crystal & symmetry & case & functional & result \\
\hline
monoclinic Ti$_{2}$Ni$_{3}$Co$_{3}$Nb$_{4}$ & Pm & - & PET-OMat-S (machine-learned potential) & lowest q = 0 optical phonon frequency ν$_{opt}$ (minus sign if imaginary) 28.19 1/cm \\
GaSeS & P-1 & - & PET-MAD-S 1.6+D3(BJ) (machine-learned potential) & Voigt–Reuss–Hill shear modulus 15.87 GPa; Young's modulus E in the Hill approximation 41.11 GPa; ν$_{H}$ 0.295 \\
monoclinic Mn$_{2}$Pt$_{3}$Co$_{4}$ & C2/m & -3.6% biaxial strain parallel to (001) & HSE06 & total magnetic moment per atom 1.84 Bohr magnetons per atom \\
CuAlSeTe & R3m & - & PET-OMat-S (machine-learned potential) & bulk elastic modulus 52 GPa \\
HfSn3S5Te3 & P3m1 & - & r2SCAN+D3(BJ) & E$_{f}$ -0.62 eV/atom \\
trigonal Al$_{2}$FeV$_{3}$C$_{2}$ & P3m1 & +1% biaxial strain parallel to (0001) & PBEsol & DOS within ~0.2 eV of E$_{F}$ 0.531 states/eV per atom; spin polarization near E$_{F}$ -15.09 %; maximum local spin moment 1.411 Bohr magnetons; strain energy 2.252 meV/atom; average in-plane stress (σ$_{xx}$ + σ$_{yy}$)/2 (tensile > 0) 3.314 GPa \\
Mo3Ru4Co & Cmm2 & - & r2SCAN & volume 14.0 Å³/atom \\
orthorhombic CuCo$_{2}$Sr$_{2}$O$_{5}$ & Amm2 & - & PBEsol & total magnetic moment per atom 0.35 Bohr magnetons per atom \\